A surface Hf atom (bonded to 6 O; 1.4 Å below the surface's top heavy atom; one of 9 alike) of bare m-HfO2(-111) surface was studied in PBEsol ΔSCF on r2SCAN+rVV10 geometries (remark: its lab check passed, but had no case like this; its calibration, in a metal, may not carry over; less sure for a transition metal in a compound), where its core-level Hf 4f7/2 binding energy (from the vacuum level, calibrated to one measured line) equals 21.35 eV.
Within HSE06 ΔSCF on r2SCAN+rVV10 geometries, a Hf atom (in a molecule with no bond to the surface; bonded to 2 Cl and 10 C) of intact adsorbed HfCp2Cl2 on amorphous SiO2 with 4.1 OH per nm² (coverage 0.69 per nm²) (remark: its lab check passed, but had no case like this; one small patch, and a learned potential made the glass; the surface is metastable, as it has a lower form; its calibration, in a metal, may not carry over; less sure for a transition metal in a compound) is found to have a core-level Hf 4f7/2 binding energy (from the vacuum level of the adsorbate-free surface, calibrated to one measured line) of 21.82 eV.